At the r²SCAN level, Zr4Co2In5 (space group P2/m) shows a shear modulus of 60.7 GPa, a Young's modulus of 151 GPa, a Poisson ratio of 0.25, a density of 7.86 g/cm³, a hydrostatic bulk modulus of 99.5 GPa and a universal anisotropy index of 0.19. According to r²SCAN, LaLu3S6 (space group P21/m) has a shear modulus of 39.6 GPa, a Young's modulus of 102 GPa, a Poisson ratio of 0.28, a density of 6.20 g/cm³, a hydrostatic bulk modulus of 78.4 GPa and a universal anisotropy index of 0.19. At the r2SCAN+U level, orthorhombic Ca$_{2}$Fe$_{2}$O$_{5}$ (space group Pbam) shows a shear modulus of 48.6 GPa, a Young's modulus of 130 GPa, a Poisson ratio of 0.33, a density of 4.21 g/cm³, a hydrostatic bulk modulus of 122 GPa and a universal anisotropy index of 3.2. In experiments on Ca2Fe2O5 (Pnma), the density is 4.01 g/cm³. At the r²SCAN level, cubic WMo$_{3}$ (space group Pm$\bar{3}$n) shows a shear modulus of 114 GPa, a Young's modulus of 300 GPa, a Poisson ratio of 0.32, a density of 12.3 g/cm³, a hydrostatic bulk modulus of 279 GPa and a universal anisotropy index of 1.0. According to r²SCAN, tetragonal Ti$_{2}$TaZn (space group P4/mmm) has a shear modulus of 43.1 GPa, a Young's modulus of 115 GPa, a Poisson ratio of 0.34, a density of 8.46 g/cm³, a hydrostatic bulk modulus of 120 GPa and a universal anisotropy index of 2.3. At the r²SCAN level, monoclinic BaMo$_{3}$O$_{10}$ (space group P2$_{1}$/c) shows a shear modulus of 30.8 GPa, a Young's modulus of 76.7 GPa, a Poisson ratio of 0.25, a density of 5.00 g/cm³, a hydrostatic bulk modulus of 42.7 GPa and a universal anisotropy index of 1.3. At the r²SCAN level, HfTi3C2 (space group P-3m1) shows a shear modulus of 51.2 GPa, a Young's modulus of 137 GPa, a Poisson ratio of 0.34, a density of 6.79 g/cm³, a hydrostatic bulk modulus of 141 GPa and a universal anisotropy index of 24. According to r²SCAN, ZrTa3C4 (space group Pm-3m) has a shear modulus of 223 GPa, a Young's modulus of 540 GPa, a Poisson ratio of 0.21, a density of 12.3 g/cm³, a hydrostatic bulk modulus of 311 GPa and a universal anisotropy index of 0.17. According to r²SCAN, tetragonal Ni$_{9}$IrZn$_{2}$ (space group P4/mmm) has a shear modulus of 92.9 GPa, a Young's modulus of 242 GPa, a Poisson ratio of 0.30, a density of 10.5 g/cm³, a hydrostatic bulk modulus of 205 GPa and a universal anisotropy index of 1.1. According to r²SCAN, trigonal VWP$_{2}$ (space group P$\bar{3}$m1) has a shear modulus of 156 GPa, a Young's modulus of 376 GPa, a Poisson ratio of 0.21, a density of 8.92 g/cm³, a hydrostatic bulk modulus of 210 GPa and a universal anisotropy index of 0.79. According to r²SCAN, Mg3In4Sn4 (space group C2/m) has a shear modulus of 16.4 GPa, a Young's modulus of 43.8 GPa, a Poisson ratio of 0.34, a density of 5.98 g/cm³, a hydrostatic bulk modulus of 45.1 GPa and a universal anisotropy index of 1.4. At the r2SCAN+U level, triclinic Sr$_{3}$Co$_{2}$RuO$_{9}$ (space group P1) shows a shear modulus of 59.0 GPa, a Young's modulus of 156 GPa, a Poisson ratio of 0.33, a density of 5.80 g/cm³, a hydrostatic bulk modulus of 148 GPa and a universal anisotropy index of 1.1. According to r²SCAN, rhombohedral AgSiP (space group R3m) has a shear modulus of 32.6 GPa, a Young's modulus of 85.3 GPa, a Poisson ratio of 0.31, a density of 4.47 g/cm³, a hydrostatic bulk modulus of 70.3 GPa and a universal anisotropy index of 6.0. At the r²SCAN level, monoclinic Y(OH)Se (space group P2$_{1}$/m) shows a shear modulus of 29.5 GPa, a Young's modulus of 77.1 GPa, a Poisson ratio of 0.31, a density of 4.58 g/cm³, a hydrostatic bulk modulus of 65.4 GPa and a universal anisotropy index of 1.4. According to r²SCAN, orthorhombic Ba$_{3}$In$_{5}$ (space group Cmcm) has a shear modulus of 21.6 GPa, a Young's modulus of 52.9 GPa, a Poisson ratio of 0.22, a density of 5.88 g/cm³, a hydrostatic bulk modulus of 31.9 GPa and a universal anisotropy index of 0.21. According to r2SCAN+rVV10, monoclinic Y$_{4}$BiAs$_{2}$Te (space group P2/m) has a shear modulus of 48.0 GPa, a Young's modulus of 118 GPa, a Poisson ratio of 0.23, a density of 6.45 g/cm³, a hydrostatic bulk modulus of 73.8 GPa and a universal anisotropy index of 0.82. According to r²SCAN, trigonal YHf$_{2}$N$_{3}$ (space group P$\bar{3}$m1) has a shear modulus of 170 GPa, a Young's modulus of 412 GPa, a Poisson ratio of 0.21, a density of 10.9 g/cm³, a hydrostatic bulk modulus of 241 GPa and a universal anisotropy index of 0.12. According to r²SCAN, orthorhombic Cs$_{3}$AsO$_{4}$ (space group Pnma) has a shear modulus of 12.6 GPa, a Young's modulus of 33.3 GPa, a Poisson ratio of 0.32, a density of 4.74 g/cm³, a hydrostatic bulk modulus of 30.5 GPa and a universal anisotropy index of 0.17. According to r2SCAN+rVV10, tetragonal La$_{5}$Sb$_{2}$AsN (space group P4/mmm) has a shear modulus of 34.7 GPa, a Young's modulus of 89.0 GPa, a Poisson ratio of 0.28, a density of 6.35 g/cm³, a hydrostatic bulk modulus of 68.4 GPa and a universal anisotropy index of 0.41. At the r²SCAN level, cubic ErTl$_{3}$ (space group Pm$\bar{3}$m) shows a shear modulus of 16.3 GPa, a Young's modulus of 44.7 GPa, a Poisson ratio of 0.37, a density of 12.5 g/cm³, a hydrostatic bulk modulus of 55.9 GPa and a universal anisotropy index of 0.42. According to r²SCAN, PtZnGe (space group F-43m) has a shear modulus of 16.3 GPa, a Young's modulus of 47.1 GPa, a Poisson ratio of 0.44, a density of 10.7 g/cm³, a hydrostatic bulk modulus of 133 GPa and a universal anisotropy index of 0.73. At the r²SCAN level, Sr4Ta2O9 (space group P-3c1) shows a shear modulus of 42.2 GPa, a Young's modulus of 112 GPa, a Poisson ratio of 0.33, a density of 6.21 g/cm³, a hydrostatic bulk modulus of 103 GPa and a universal anisotropy index of 0.69. At the r2SCAN+rVV10 level, monoclinic Na$_{3}$LaY$_{2}$Se$_{6}$ (space group C2/m) shows a shear modulus of 27.2 GPa, a Young's modulus of 67.0 GPa, a Poisson ratio of 0.23, a density of 4.55 g/cm³, a hydrostatic bulk modulus of 40.8 GPa and a universal anisotropy index of 0.40. According to r²SCAN, orthorhombic Tm$_{5}$Si$_{2}$Sb$_{2}$ (space group Cmce) has a shear modulus of 43.3 GPa, a Young's modulus of 107 GPa, a Poisson ratio of 0.24, a density of 8.56 g/cm³, a hydrostatic bulk modulus of 68.6 GPa and a universal anisotropy index of 0.47.